Simulation summary

formula, symmetry, case, functional, remark, electron affinity [eV]
Sr2Sn, -, "(001) film, about 10 Å thick, with Eu for the outermost Sr", r²SCAN, -, 2.38
(010)-oriented triclinic ordered In0.25Ga0.75P0.25As0.75 surface, P1, slab thickness = 6.0 Å, HSE06, -, 4.54
(110)-oriented chalcopyrite ZnGeN2 surface, -, slab thickness = 9.6 Å, r²SCAN, -, 4.30
okayamalite (Ca2B2SiO7), -, "(100) slab, slab thickness = 3.5 Å", r2SCAN+D4, -, 1.37
(10-10)-oriented trigonal MgCd3Zn2S6 surface, P31m, slab thickness = 6.0 Å, HSE12, -, 3.29
(100)-oriented orthorhombic Ba2CdSb2 surface, Cmc2_1, slab thickness = 7.3 Å, LDA, -, 3.43
(010)-oriented monoclinic Cu2HfS3 surface, P2_1/m, slab thickness = 3.6 Å, optB88-vdW, -, 4.39
GaAlS3, -, "neutral sulfur-site vacancy (V_S) (next to 3 Al and 1 Ga) in a sheet, 20 atoms/cell", BLYP, doubtful, 3.57
(100)-oriented orthorhombic Cu2GeSe2Te surface, Imm2, slab thickness = 4.0 Å, PBEsol, -, 4.34
monoclinic LiScI4, C2/m, "two-dimensional crystal, 4-layer slab", r2SCAN+D3(BJ), -, 4.55
(0001)-oriented rhombohedral NiGeO3 surface, R-3, slab thickness = 18.2 Å, HISS, -, 1.58
In2GeS, I-42d, "(110) surface, 8.5 Å film", r²SCAN, -, 3.86